Computed values

Be2AlB4 (space group Immm) | linear response in r2SCAN | electron-phonon coupling constant λ 0.55
trigonal PbGeTeO6 (space group P312, no. 149) | a symmetry test for polarity (on r2SCAN+rVV10's structure) | ideal switching field 0.0 MV/cm
orthorhombic SbOF (antimony(III) oxyfluoride) (space group Pnma, no. 62) | r²SCAN | total magnetic moment per atom 0.00 μB per atom
cubic MgHfIr2 (space group Fm-3m, no. 225) | PBEsol | heat of formation -0.78 eV per atom
hexagonal MnRuAs (space group P-62m, no. 189) | r2SCAN, from the Fermi surface | mean plasma energy ħω_p 2.89 eV
tetragonal Cd3Te2Br2 (space group P-4m2, no. 115) | r2SCAN+rVV10 | calculated density 5.35 g/cm^3 | signed distance to the hull of all other phases (positive above) 54 meV/atom | cohesive energy 2.40 eV per atom
orthorhombic Ba2TiO4 (barium orthotitanate) (space group Fmm2, no. 42) | r²SCAN | highest effective piezoelectric constant e_33 along any direction 5.12 C/m2 | max. longitudinal piezoelectric d coefficient 59.0 pC/N | largest longitudinal piezoelectric voltage constant (g_33,max) 72.8 mV m/N | largest shear piezoelectric strain coefficient in any orientation 120.3 pC/N | hydrostatic charge constant (d_h) 28.3 pC/N | max. k_t² 28.7 %
CsClF (space group I4/mmm) | rev-vdW-DF2 | heat of formation -1.98 eV per atom